Simulation summary

## glassy InGaZnO4, Zn atom (bonded to 4 O and 1 H; to 5 O without the defect; 2.15 Å from the defect) at an O vacancy holding one H (charge +1; as H on metal; the missing O was bonded to 1 In, 2 Ga and 1 Zn; nearest metals Ga at 1.8 Å, Zn at 2.1 Å, In at 2.3 Å, Ga at 2.3 Å and Ga at 3.4 Å)
r²SCAN results
remark: not checked against measurements; a learned potential made the glass; without the cell's charged background, about 0.2 eV higher per unit of positive charge; with the core hole its sign may differ
Zn 1s binding energy shift without final-state effects, relative to the Zn average in the defect-free film: 0.23 eV
initial-state Zn 1s core-level shift (CLS) from the same atom's binding energy in the pristine structure: 0.50 eV